Crystal & Symmetry & System & Functional & Remark & Result \\
\hline
HfNb$_2$Mo$_3$N$_6$ & P312, No. 149 & Ta$_\text{Nb}$ (site 2 of 2), 1 in 6 & optB88-vdW & - & mean density of states in a window of roughly ±0.4 eV centred on E$_F$ 0.382 states/eV per atom \\
MnAl & Pm-3m, No. 221 & Rh$_\text{Al}$, 1 in 16 & DFT (r2SCAN) & - & mean density of states in a window of roughly ±0.4 eV centred on E$_F$ 0.513 states/eV per atom; spin polarization P close to the Fermi level -34.08 %; highest spin magnetic moment among all atomic sites 3.545 μ_B \\
La$_6$BiO$_{12}$ & R-3, No. 148 & Cl$_\text{O}$ (next to 1 Bi), 1 in 24 & hybrid DFT (HSE06) & doubtful: the cell isn't fully relaxed & mean density of states in a window of roughly ±0.4 eV centred on E$_F$ 0.540 states/eV per atom \\
TmNi4In & F-43m & neutral Tm vacancy, 24-atom cell & DFT (PBEsol) & doubtful & mean density of states in a window of roughly ±0.4 eV centred on E$_F$ 1.829 states/eV per atom; total magnetization of the cell 5.645 μ_B \\